{"formula": "ordered Sn₀.₂₅Si₀.₇₅C", "sg": "P3m1", "case": "(112̄0) facet, d_slab = 4.8 Å", "xc": "LDA", "remark": "doubtful: it includes the strain energy of another functional's geometry", "γ_surf [J/m^2]": 2.7}
{"formula": "Hf3Se5S", "sg": "P31m", "xc": "MS2", "hole conductivity effective mass (directional harmonic mean) [mₑ]": 0.440}
{"formula": "CsI3", "sg": "Pnma", "case": "(001) surface, 15.7 Å film", "xc": "SCAN", "E_vac − E_VBM [eV]": 6.3}
{"formula": "ordered Sc₀.₅Al₀.₅B₅N₆", "sg": "Imm2", "xc": "PET-OMAD-S+D3(BJ) (machine-learned potential)", "remark": "doubtful: the cell and its end members may not have kept one structure", "energy of mixing ΔE_mix (reference states: AlB₅N₆ and ScB₅N₆, both in space group P6̄2m) [meV atom⁻¹]": 14.52}
{"formula": "FePdSi₂", "sg": "P2₁", "xc": "r²SCAN", "remark": "doubtful: it includes the strain energy of another functional's geometry", "enthalpy of formation [eV per atom]": -0.2}
{"formula": "ordered W₀.₅Mo₀.₅O₃", "sg": "Pm", "case": "2D sheet, 1-layer-thick film", "xc": "HSE06@PBE", "theoretical band-gap energy [eV]": 2.8}
{"formula": "Hf2ZrTiO8", "sg": "P-42m", "case": "neutral Ti-on-Hf antisite, 24-atom cell", "xc": "HSE06", "theoretical largest energy gap near the Fermi level [eV]": 4.310, "theoretical energy gap between occupied and unoccupied states [eV]": 4.310}
{"formula": "aluminium bromide", "sg": "C2/m", "case": "2D sheet, 1-layer-thick film", "xc": "HSE06@PBE", "E_vac − E_VBM [eV]": 7.8}
{"formula": "ZrMoN2", "sg": "P-6m2", "case": "(11-20) surface, 7.4 Å film", "xc": "r²SCAN", "workfunction [eV]": 3.7}
{"formula": "ordered In₀.₇₅Ga₀.₂₅Se₀.₇₅S₀.₂₅", "sg": "P3m1", "case": "antimony substituting for sulfur, 1 in every 4, with -3% equibiaxial strain parallel to (0001) in the ordered crystal's frame", "xc": "r2SCANh", "remark": "doubtful", "M_tot per cell [Bohr magnetons]": 0.500, "largest on-site spin moment [Bohr magnetons]": 0.090}
{"formula": "ordered Ta₀.₅Nb₀.₅Al₃", "sg": "Cmmm", "case": "neutral antisite niobium on the tantalum sublattice, biaxially strained by -0.75% in the (010) plane (tetragonal {001}), cell of 32 atoms, relative to the elemental phases", "xc": "PET-OMAD-S (machine-learned potential)", "defect formation energy [eV]": -0.4}
{"formula": "lithium metagermanate", "sg": "Cmc2₁", "case": "(100) facet, d_slab = 9.6 Å", "xc": "WC", "conduction band minimum below the vacuum level [eV]": 2.3}
{"formula": "fluorite cadmium(II) fluoride", "case": "(111) facet, d_slab = 19.0 Å", "measured": "CdF2 (fluorite, Fm-3m): electron affinity 4 eV (single crystal, photoemission yield)", "xc": "PBE", "conduction band minimum below the vacuum level [eV]": 5.3}
{"formula": "Au₄In₇Bi", "sg": "Amm2", "case": "tin substituting for indium (site 5 of 5), Sn doping level: 14.3%", "xc": "PBE", "average DOS within approximately ±0.4 eV of the Fermi level [states/eV per atom]": 0.353}
{"formula": "ordered CdSe₀.₅S₀.₅", "sg": "Cm", "xc": "PBEsol", "Se–neighbour distance averaged over the 4 closest atoms [Å]": 2.630, "S–neighbour distance averaged over the 4 closest atoms [Å]": 2.527}
{"formula": "Ge₅Si₇", "sg": "P3m1", "case": "phosphorus substituting for silicon (site 4 of 7), site fraction 1/21", "xc": "HSE03", "theoretical largest energy gap near the Fermi level [eV]": 0.504}
{"formula": "HCdOCl", "sg": "P6₃mc", "case": "bromine substituting for chlorine, site fraction 1/8", "xc": "PBE", "ΔE_sub [eV]": 0.3}
{"formula": "ordered YNi₄Ga₀.₅Al₀.₅", "sg": "Cmmm", "xc": "PBEsol", "average DOS within approximately ±0.4 eV of the Fermi level [states/eV per atom]": 0.657}
{"formula": "V₂B₃", "sg": "Cmcm", "case": "carbon substituting for boron (site 3 of 3), C doping level: 16.7%", "xc": "revPBE", "average DOS within approximately ±0.4 eV of the Fermi level [states/eV per atom]": 0.474}
{"formula": "Co₂PtSi₆", "sg": "P3̄m1", "case": "(101̄0) facet, d_slab = 13.2 Å", "xc": "PW91", "remark": "doubtful", "average DOS within approximately ±0.2 eV of the Fermi level [states/eV per atom]": 0.386}
{"formula": "europium difluoride", "sg": "Fm3̄m", "case": "(111) facet, d_slab = 13.3 Å", "xc": "PBEsol", "largest on-site spin moment [Bohr magnetons]": 6.663}
{"formula": "ordered Al₀.₂₅In₀.₇₅Sb₀.₇₅As₀.₂₅", "sg": "R3m", "xc": "r²SCAN", "remark": "doubtful: it includes the strain energy of another functional's geometry", "enthalpy of formation [eV per atom]": -0.3}
{"formula": "ordered InP₀.₅As₀.₅", "sg": "P3m1", "case": "(112̄0) facet, d_slab = 8.6 Å", "xc": "WC", "remark": "doubtful: it includes the strain energy of another functional's geometry", "γ_surf [J/m^2]": 0.5}
{"formula": "TiNbCu₂", "sg": "P2/m", "case": "(001) facet, d_slab = 8.8 Å", "xc": "PBEsol", "average DOS within approximately ±0.2 eV of the Fermi level [states/eV per atom]": 1.159}
{"formula": "InB₃N₂P₂", "sg": "Cm", "xc": "PBEsol", "In–neighbour distance averaged over the 2 closest atoms [Å]": 2.370}
{"formula": "AgAl₃", "sg": "P6̄m2", "case": "(112̄0) facet, d_slab = 4.3 Å", "xc": "r²SCAN", "remark": "doubtful", "average DOS within approximately ±0.2 eV of the Fermi level [states/eV per atom]": 0.320}
{"formula": "Li2NbBiO6", "sg": "R3", "case": "Hf substituting for Nb, 1 in 4", "xc": "PBE", "lattice parameter a [Å]": 5.421, "unit-cell parameter c [Å]": 14.61, "⟨d⟩ from the doped site to its 6 NNs [Å]": 2.111, "volume change per atom [%]": 0.698}
{"formula": "ordered Ge₀.₂₅Si₀.₇₅", "sg": "P4̄m2", "case": "cobalt substituting for silicon (next to 4 Si), site fraction 1/24", "xc": "LDA", "theoretical energy gap between occupied and unoccupied states [eV]": 0.000}
{"formula": "ordered Mg₀.₅Cd₀.₅GeP₂", "sg": "I4̄", "xc": "MACE-MPA-0+D3(BJ) (machine-learned potential)", "enthalpy of formation [eV per atom]": -0.2}
{"formula": "ordered Sn₀.₂₅Ge₀.₂₅Si₀.₅O₂", "sg": "P1", "xc": "MACE-MPA-0 (machine-learned potential)", "K0 [GPa]": 37}
{"formula": "ordered Hf₀.₅Ti₀.₅Ge₀.₅Si₁.₅", "sg": "C2", "xc": "PBEsol", "atomic volume [A^3/atom]": 15}
{"formula": "Li₅PCl₂", "sg": "P2/m", "xc": "PBE", "atomic volume [A^3/atom]": 18}